DFT results

Formula  Symmetry  Case  Theory  Remark  Result
TaN  P$\bar{6}$m2, hexagonal  solute Cd atoms, Δμ$_{i}$ ≤ 0 and vacancy E$_{f}$ ≥ 0 as the only bounds on the rich limits, no limits from other compounds  RPBE on r²SCAN geometries  the same calculation in r2SCAN missed its lab check; a structure wasn't relaxed in its final electronic state  equilibrium activation energy of diffusion by Ta vacancies, from its most stable site (Ta-rich) 5.86 eV; equilibrium activation energy of diffusion by Ta vacancies, from its most stable site (N-rich) 3.97 eV
TaC  Fm$\bar{3}$m, cubic  solute Hf atoms, Δμ$_{i}$ ≤ 0 and vacancy E$_{f}$ ≥ 0 as the only bounds on the rich limits, no limits from other compounds  RPBE on r²SCAN geometries  the same calculation in r2SCAN missed its lab check  equilibrium activation energy of diffusion by Ta vacancies, from its most stable site (Ta-rich) 7.85 eV; equilibrium activation energy of diffusion by Ta vacancies, from its most stable site (C-rich) 7.43 eV